compound; system; theory; nearest molecule-to-inhibitor H-H distance [Å]; precursor Ru height above the top non-hydrogen atom of the undisturbed layer [Å]; Bader charge of the adsorbate [e]
clean Cu(111) surface; "tricarbonyl(trimethylenemethane)ruthenium adsorbed on a full inhibitor layer of (dimethylamino)dimethyl(octyl)silane (bound by SiMe2(nOct)(NMe2) → SiC12H28N* + ½ H2; 1.3 per nm²), 1.48 nm² supercell"; r²SCAN+rVV10; 2.28; 1.3; -0.01